Calculated properties

crystal, case, theory, remark, Zn 2p3/2 XPS peak position on a binding-energy scale zeroed at the adsorbate-free surface's vacuum level and calibrated with one measured line [eV]
bare amorphous InGaZnO4 substrate, "surface Zn atom (bonded to 3 O, and to O of the adsorbate; 1.6 Å below the adsorbate-free surface's top heavy atom) beside intact adsorbed hexafluoroacetylacetone (enol), adsorbed at an areal density of 0.86/nm²", PBEsol ΔSCF on r2SCAN+rVV10 geometries, "its lab check passed, but had no case like this; one small patch, and a learned potential made the glass; its calibration, in a metal, may not carry over; at best metastable, as a reacted form is lower; a bond of the surface opens", 1027.17